With r²SCAN+rVV10, we obtain for monoclinic C₈H₁₀Mn₃N₈O₁₀ in P2₁/c an electron density of states mass of 10 m_e, an effective density of conduction states at 300 K of 8.5e+20 per cm³, a distance to the next conduction band of its spin of 0.00 eV, a hole density of states mass of 16 m_e, an effective density of valence states at 300 K of 1.6e+21 per cm³ and a distance to the next valence band of its spin of 0.45 eV.

Calculations on monoclinic BiCoPaO₅ in C2/c with r²SCAN+U yield an electron density of states mass of 3.8 m_e, an effective density of conduction states at 300 K of 1.9e+20 per cm³, a distance to the next conduction band of its spin of 0.10 eV, a hole mass of 15 m_e, a hole density of states mass of 11 m_e and an effective density of valence states at 300 K of 9e+20 per cm³.

Calculations on Sr14Sn3As12 in R3 with r²SCAN+rVV10 yield an electron density of states mass of 2.5 m_e, an effective density of conduction states at 300 K of 1e+20 per cm³, a distance to the next conduction band of 0.22 eV, a hole mass of 3.1 m_e, a hole density of states mass of 7.6 m_e and an effective density of valence states at 300 K of 5.2e+20 per cm³.

Calculations on monoclinic CsSmTiS₄ in P2₁/m with r²SCAN+rVV10 yield an electron density of states mass of 4.1 m_e, an effective density of conduction states at 300 K of 2.1e+20 per cm³, a distance to the next conduction band of 0.05 eV, a hole mass of 1.4 m_e, a hole density of states mass of 3.2 m_e and an effective density of valence states at 300 K of 1.5e+20 per cm³.

Calculations on triclinic CaGe₂O₅ with r2SCAN meta-GGA yield an electron density of states mass of 0.36 m_e, an effective density of conduction states at 300 K of 5.4e+18 per cm³, a distance to the next conduction band of 2.43 eV, a hole mass of 3.5 m_e, a hole density of states mass of 6.1 m_e and an effective density of valence states at 300 K of 3.8e+20 per cm³.

Calculations on rhombohedral Li₂CrO₄ in R-3 with r2SCAN meta-GGA yield an electron density of states mass of 23 m_e, an effective density of conduction states at 300 K of 2.7e+21 per cm³, a distance to the next conduction band of 0.00 eV, a hole mass of 14 m_e, a hole density of states mass of 14 m_e and an effective density of valence states at 300 K of 1.2e+21 per cm³.

With r2SCAN meta-GGA, we obtain for aragonite CaCO₃ in Pnma an electron density of states mass of 1.1 m_e, an effective density of conduction states at 300 K of 2.7e+19 per cm³, a distance to the next conduction band of 0.55 eV, a hole mass of 1.7 m_e, a hole density of states mass of 4.5 m_e and an effective density of valence states at 300 K of 2.4e+20 per cm³.

With r²SCAN+rVV10, we obtain for monoclinic C₁₁H₉AgCl₄N₂O₂ in P2₁ an electron density of states mass of 19 m_e, an effective density of conduction states at 300 K of 2e+21 per cm³, a distance to the next conduction band of 0.00 eV, a hole mass of 10 m_e, a hole density of states mass of 8.1 m_e and an effective density of valence states at 300 K of 5.8e+20 per cm³.

Calculations on N3H in Cc with r²SCAN+rVV10 yield an electron density of states mass of 10 m_e, an effective density of conduction states at 300 K of 8.2e+20 per cm³, a distance to the next conduction band of 0.00 eV, a hole mass of 23 m_e, a hole density of states mass of 21 m_e and an effective density of valence states at 300 K of 2.5e+21 per cm³.

Calculations on orthorhombic HoAcO₃ in Pnma with r2SCAN meta-GGA yield an electron density of states mass of 0.36 m_e, an effective density of conduction states at 300 K of 5.4e+18 per cm³, a distance to the next conduction band of 0.27 eV, a hole mass of 3.2 m_e, a hole density of states mass of 7.0 m_e and an effective density of valence states at 300 K of 4.6e+20 per cm³.

With r²SCAN+U, we obtain for monoclinic FePO₄ in P2₁/c an electron density of states mass of 24 m_e, an effective density of conduction states at 300 K of 2.9e+21 per cm³, a distance to the next conduction band of its spin of 0.00 eV, a hole mass of 9.3 m_e, a hole density of states mass of 12 m_e and an effective density of valence states at 300 K of 1.1e+21 per cm³.

Calculations on Gd(SeO4)Cl in C2/m with r2SCAN meta-GGA yield an electron density of states mass of 3.9 m_e, an effective density of conduction states at 300 K of 1.9e+20 per cm³, a distance to the next conduction band of its spin of 0.14 eV, a distance to the conduction bottom of the other spin of 0.14 eV, a hole mass of 1.6 m_e and a hole density of states mass of 5.5 m_e.